Simulation summary

Crystal, Symmetry, System, Method, Remark, Result
Na₂ScO₆I, R3̄, "(112̄0) slab, 5.5 Å film", LDA, doubtful: it includes the strain energy of another functional's geometry, surface energy 1.35 J/m²
Sc₂CrF₈ (scandium chromium fluoride), C2/m, "(110) slab, 15.3 Å film", PBEsol, -, electron affinity 4.82 eV